an AbA–BcB–CaC–BcB–AbA–BcB-stacked 6-layer WSe₂ slab (site letters run upward through the stack, cations lowercase and anions uppercase) was studied in optB86b-vdW (remark: not checked against measurements), where its mean electrostatic potential at layer 2's atoms minus layer 1's (from the bottom) equals -40.9 mV, its mean electrostatic potential at layer 3's atoms minus layer 2's (from the bottom) equals -48.8 mV, its mean electrostatic potential at layer 4's atoms minus layer 3's (from the bottom) equals 48.8 mV, its mean electrostatic potential at layer 5's atoms minus layer 4's (from the bottom) equals 49.4 mV and its mean electrostatic potential at layer 6's atoms minus layer 5's (from the bottom) equals -57.2 mV.